Computed values

Task: estimate the DFT-PBE result for monoclinic Fe4 La1 Si4 Ti1 (C2/m) (+1.5% [010] uniaxial strain).
Answer: near-Fermi-level density of states (DOS, window half-width ≈ 0.2 eV) 0.897 states/eV per atom, ΔE vs. the undeformed cell 1.325 meV/atom and uniaxial stress σ (positive in tension) 2.163 GPa

Q: What does PET-MAD-S 1.6+D3(BJ) (machine-learned potential) give for monoclinic ordered In0.5Ga0.5Te (Pm)?
A: The formation energy is -0.44 eV/atom.